Simulation summary

hafnium diboride (HfB2) [P6/mmm, #191], diffusion of interstitial Ag by RPBE on r2SCAN geometries (remark: not checked against measurements) -> energy of the true interstitial above the lowest form, where it takes a host atom's site 3.81 eV
clean (110) surface of GaAs, C atom (bonded to 3 H and C; one of 3 alike) of intact adsorbed GaEt3, areal coverage of 0.74 per square nanometer by r2SCAN+rVV10 (remark: at best metastable, as a reacted form is lower) -> shortest bond length C-H 1.09 Å, longest bond length C-H 1.10 Å, bond length C-C 1.53 Å, height above the adsorbate-free surface's top heavy atom 2.0 Å
anatase TiO2 (I41/amd) with a 1.56% Cl fraction on the O sublattice (9.1×10²⁰ cm⁻³), periodic neutral doping, host r2SCAN lattice, single mirror plane at the site, without spin-orbit coupling by r²SCAN (remark: the same calculation in HSE06 missed its lab check; another form is close in energy, and other methods may prefer it) -> computed change in the band gap on doping (between the host-like band edges) 0.105 eV
gallium nitride (GaN) [P6_3mc, #186], Li replacing Ga at an edge-type threading dislocation with an a-type Burgers vector, Burgers vector 1/3⟨11-20⟩, line along [0001], glide plane (1-100), core structure: 8 ring, one defect per 10.4 Å of line by HSE06 on r2SCAN geometries (remark: not checked against measurements) -> transition level above the bulk valence band (-1/-2, in the bulk) 1.19 eV
layered hexagonal (held flat) Al0.67Sc0.33N with Si on 4.17% of the cation sites and C on 4.17% of the anion sites, stress-free, one quasi-random Al30Sc16Si2C2N46 cell by PBEsol (remark: not checked against measurements) -> energy relative to the wurtzite phase 74.4 meV per formula unit
Nb in place of one Ti atom 0.6 Å below the Si/Ti-terminated C54-TiSi2(131) surface, axes a < b < c by r2SCAN+rVV10 on rescaled rev-vdW-DF2 geometries (remark: the same calculation in rev-vdW-DF2 missed its lab check on pure metals) -> substitution energy (Nb taken from solid Nb, Ti returned to solid Ti) 0.05 eV, segregation energy (from the like site 4.6 Å deep, negative if this site is favored) 0.09 eV
bismuth cluster (n = 6) on a bare RuO2(110) substrate, lowest-energy isomer identified, without surface reaction by RPBE (remark: the same calculation in r2SCAN+rVV10 missed its lab check; a larger cell may hold a lower, longer shape; the slab's magnetism may be an artefact) -> binding energy per atom against isolated adatoms (positive if bound) 0.50 eV, energy to detach one atom as an isolated adatom 0.41 eV, binding energy per atom against free atoms (positive if bound) 2.20 eV, energy to split into adsorbed clusters of 4 and 2 atoms -0.23 eV, energy to split into adsorbed clusters of 3 and 3 atoms 0.02 eV
the reaction cyclo[CH2CH2CHCHCH]* → CpH* + H* on Mo/Si-terminated tetragonal MoSi2(110) by rev-vdW-DF2 (remark: this method missed its lab check) -> activation barrier from the adsorbed reactant 0.44 eV
ScAl [Pm-3m, #221], Fe diffusion via vacancies, on the Sc sublattice, in a pair with one Sc vacancy by RPBE on r2SCAN geometries (remark: not checked against measurements; activation energies built on it missed their lab check) -> migration barrier (in all three dimensions) 1.27 eV, top of the highest hop in which the guest moves (above the lowest guest-vacancy pair) 1.27 eV
perfect crystal of fcc Cu, pulled normal to (320) at 0 K with the lateral lattice held and no shear, in its smallest cell, which allows no slip by r²SCAN -> mean lateral stress (at the highest normal stress, tension positive) 18.2 GPa
amorphous phase of In-Ga-Zn-O with 2:3:1 cation stoichiometry, In atom (bonded to 6 O; 3.27 Å from the defect) at an O vacancy with one H 2.0 Å away (charge -1; as H on metal; the missing O was bonded to 1 In and 2 Ga; the metals nearest to the vacant site are In at 1.5 Å, Ga at 2.0 Å, Ga at 2.6 Å, Zn at 3.3 Å and Ga at 3.4 Å) by HSE06 on r2SCAN geometries (remark: such values missed their lab check, which had only other elements; a learned potential made the glass; it may ionize in a larger cell; metals trap two of the electrons, and in HSE06 such forms are almost never as stable as charge +1) -> quadrupole coupling C_Q of ¹¹⁵In -215 MHz
reaction cyclo[C(CHCH2)CHCHCHCH]* → cyclo[C(CCH2)CHCHCHCH]* + H* on Ni-terminated δ-Ni2Si(100) (axes b < a < c) precovered with 15.3 Si per nm², periodic surface cell of 1.05 square nanometres by RPBE//rev-vdW-DF2 (remark: the surface itself rearranges; the barrier may be too high, as the path starts above the reactants' lowest state) -> reverse activation barrier from the separately adsorbed products 1.33 eV
an O vacancy near the interface of amorphous ZrO2 on amorphous Al2O3, 5.4 Å into the amorphous ZrO2 from interface 1, total charge 0, reaction: the O vacancy + H2 → 2 H on its cations by HISS (remark: one path at one site in one model; the start was held apart, and is no minimum; the H2 is bound to the site; a doubtful saddle; no saddle lies above both ends; the climb out of an intermediate well exceeds this barrier; more than one step, with one saddle converged; not checked against measurements) -> forward barrier 0.00 eV
clean monoclinic ZrO2(-111) surface, surface Zr atom (bonded to 6 O, and to N of the adsorbate; 0.8 Å below the adsorbate-free surface's top heavy atom; one of 2 alike) beside intact adsorbed Ta(NMe2)5, areal coverage of 0.75 per square nanometer by HSE06 ΔSCF on r2SCAN+rVV10 geometries (remark: its lab check passed, but had no case like this; partly dissociated, with a bond stretched by over 18%; less sure for a transition metal in a compound) -> core-level Zr 3d5/2 binding-energy shift (relative to the substrate's own line) -0.16 eV
Mg/Nb(110) (single adatom) by transition-state theory on RPBE with r2SCAN+rVV10's prefactor (remark: the same calculation in r2SCAN+rVV10 missed its lab check on barriers) -> rate per path of hopping in the easiest direction (25 °C) 6.9e+10 s⁻¹
trinickel aluminide (Ni3Al) [Pm-3m, #221], bound He–vacancy pair, with the vacancy on the Ni site,, He coordinated by 4 Al and 8 Ni, vacancy formation energy included, He referenced to He gas and removed Ni to elemental Ni by r²SCAN (remark: not checked against measurements; run without spin, though r2SCAN would give the crystal moments) -> solution energy (without zero-point energy) 3.75 eV, solution energy (with zero-point energy) 3.83 eV
amorphous phase of In-Ga-Zn-O with 2:1:2 cation stoichiometry, In atom (bonded to 5 O; 3.95 Å from the defect) at an O vacancy holding two H (charge 0; as two H on metals; the missing O was bonded to 1 In, 1 Ga and 1 Zn; nearest metals Ga at 1.7 Å, Zn at 2.1 Å, In at 2.2 Å, Zn at 3.4 Å and Ga at 3.5 Å) by HSE06 on r2SCAN geometries (remark: such values missed their lab check, which had only other elements; a learned potential made the glass) -> quadrupole coupling C_Q of ¹¹⁵In 318 MHz
NH2/NH3-terminated AlN(0001) (3:1, one adsorbate on each top Al atom), F atom (in HF; bonded to H; accepting 2 H bonds from N, donating an H bond to N) of reacted ClF3 (split into ClF2 (with no bond to the surface) and F (on H)), areal coverage of 1.00 per square nanometer by r2SCAN on r2SCAN+rVV10 geometries (remark: the slab has an unscreened polarization field; other products may be lower) -> Bader charge of F (ground state) -0.79 e, Bader charge of F (with the core hole, counting its charge) 0.01 e, adsorbate's gain of Bader electrons with the core hole (which overstates the charge transfer) 0.26
heavily Be-doped Si3Ge (P-4m2) with 6.25% substitution on the Ge sublattice (7.5×10²⁰ cm⁻³), ordered alloy, periodic dopants in charge state q = 0, undoped lattice parameters from r2SCAN, w/o SOC by HSE06 on r2SCAN geometries (remark: this method missed its lab check) -> optical effective mass along c (undoped host with as many holes in rigid bands) 0.374 m_e, optical effective mass perpendicular to c (undoped host with as many holes in rigid bands) 0.375 m_e
aqueous cleavage of the Si-O bond of Si(CH3)2-O in the ring Si(CH3)2O(SiH2O) (a cluster model of a low-k organosilicate) by acid hydrolysis with H3O⁺, microsolvated by 3 extra waters, 1 mol/L etchant, associative route by LC-ωPBE-D3(BJ)/SMD//B3LYP-D4 (remark: this method missed its lab check; probably too high, as the hydronium must stay beside the bond) -> Gibbs energy of the reactant complex relative to the separated reactants (25 °C) 34.9 kJ/mol, Gibbs energy of the first transition state relative to the separated reactants (Si-O forms, 25 °C) 52.5 kJ/mol, Gibbs energy of the intermediate relative to the separated reactants (adduct, 25 °C) 49.6 kJ/mol, Gibbs energy of the second transition state relative to the separated reactants (Si-O breaks and H transfer, 25 °C) 48.3 kJ/mol, Gibbs energy of the product complex relative to the separated reactants (25 °C) -53.8 kJ/mol
YCl3 + SiH2Cl2 → Y(SiHCl2)Cl2 + HCl (silylation, gas phase) by PBE0-D3(BJ)//ωB97X-D3(BJ) (remark: not checked against measurements; a species has a lower isomer; an atom bridges the metal and another atom in the product) -> reaction enthalpy at 298 K 147.9 kJ/mol
c-SrTiO3:Si (Pm-3m) with Si_Ti on 6.25% of Ti sites, 1.0×10²¹ cm⁻³, periodic dopants in the neutral charge state, lattice vectors of the r2SCAN-relaxed undoped host, spin-orbit effects omitted by HSE06 on r2SCAN geometries (remark: not checked against measurements) -> number of free carriers per dopant in the host's bands 0.00, computed band gap of the undoped host 3.306 eV, computed gap between the doped cell's filled and empty bands (at the sampled k-points) 3.264 eV
freestanding HfO2 membrane with (111) faces and 6 cation layers, derived from the polar oIII polymorph (Pca2_1), c-axis polarization, 1×2 cell (90 Å²) containing 1 O vacancy and 2 Y in place of Hf, the dopants in the outermost cation plane on the P− side, with 2 OH⁻ adsorbed on P+ and 2 H⁺ on P− by r2SCAN on r2SCAN+rVV10 geometries (remark: the same calculation in r2SCAN+rVV10 missed its lab check) -> segregation energy from the film's middle (negative if favorable) -1.306 eV per Y
monoclinic hafnium oxide, Sn_{Hf}-H_{i} pair, total magnetization (μB): 1 for q = -2, 0 for q = -3 by DD-r2SCAN (remark: one charge is never the lowest (negative U); the pair isn't bound at some charges; such values missed their lab check) -> relaxation energy (charge -2, from the geometry of charge -3) 1.28 eV, Huang Rhys factor (charge -2, from the geometry of charge -3) 35, effective phonon energy (charge -2, along the -2/-3 configuration coordinate) 32 meV, relaxation energy (charge -3, from the geometry of charge -2) 1.26 eV, Huang Rhys factor (charge -3, from the geometry of charge -2) 36, effective phonon energy (charge -3, along the -2/-3 configuration coordinate) 30 meV